- trigonal Cr3SBr7 (space group P3m1): r2SCAN+rVV10 net spin moment 0.8 μB per atom
- tetragonal Mn2RhAu2 (space group I4/mmm): DFT-r2SCAN bulk elastic modulus 145 GPa
- monoclinic CuNbO3 (space group C2/m): the Bethe-Salpeter equation (on r2SCAN's bands) Bethe-Salpeter binding energy Eb of the first singlet exciton 0.459 eV, energy of the first bright exciton relative to the lowest singlet exciton 20 meV, energy spacing from the lowest singlet exciton (S1) to the first nondark one 20 meV, first bright exciton's total oscillator strength 0.14 per nm³, oscillator strength of the first bright exciton along its strongest polarization direction 0.4 per nm³, ΔEST 58.8 meV
- orthorhombic MnFe2O2F4 (space group Pnnm): r2SCAN+U volumetric mass density 4.36 g/cm^3, formation energy with respect to competing phases 14 meV per atom
- Li4Ni2GaGe3 (space group R-3m): a learned potential, on a structure that the potential relaxed and DFT didn't V_MLIP (MLIP-relaxed geometry, not DFT-relaxed) 13.17 Å^3/atom, formation energy from a machine-learning potential on its own relaxed structure without DFT relaxation -0.316 eV/atom, MLIP energy above competing phases (MLIP-relaxed structure, no DFT relaxation) 64 meV per atom
- monoclinic SmTiO3Cl (space group C2/m): DFT-PBE (remark: 4f moments left out) net spin moment 0.0 μB per atom
- tetragonal Mn2OSe (space group I-42d): DFT-r2SCAN energy by which the lowest altermagnetic ordering is favored over its best non-AM competitor 5.5 meV per magnetic atom
- Cs2TeF6 (space group P31c): DFT-HSE06 volume 22 Å^3/atom
- Cr3CP (space group Cmcm), no spin: DFT-r2SCAN volumetric mass density 6.40 g/cm^3, cohesive energy 4.39 eV/atom, DOS at the Fermi level 0.985 per eV per atom
- monoclinic NiVO(PO4) (space group C2/c): r2SCAN+U energy change from FM to the most stable non-FM ordering 7 meV per magnetic atom
- alpha-SnSe (space group Pnma): DFT-PBE volumetric mass density 5.87 g/cm^3, formation energy with respect to competing phases -123 meV per atom, cohesive energy 3.33 eV/atom; vs lab value: density = 6.179 g/cm³, cohesive energy = 619 kJ/mol, or 3.21 eV per atom (heats of formation)
- rock-salt BaSe, start: HSE06: derived from G₀W₀@HSE06 G0W0 correction to the HSE06 band gap 0.99 eV
- trigonal RuRe3O12 (space group P321): DFT-r2SCAN net spin moment 0.0 μB per atom
- Ra3Bi2O7 (space group I4/mmm): DFT-r2SCAN volumetric mass density 9.08 g/cm^3, formation energy with respect to competing phases -1 meV per atom, cohesive energy 4.46 eV/atom, DOS at the Fermi level 0.16 per eV per atom
- trigonal MnTcI6 (space group P-31m): r2SCAN+U+rVV10 (remark: the magnetic order is undecided) site magnetic moment (max.) 4.53 μ_B, saturation magnetisation μ_0M_s 0.08 T, energy change from FM to the most stable non-FM ordering -59 meV per magnetic atom
- rhombohedral KSc(CO3)2 (space group R-3): DFT-HSE06 volume 13 Å^3/atom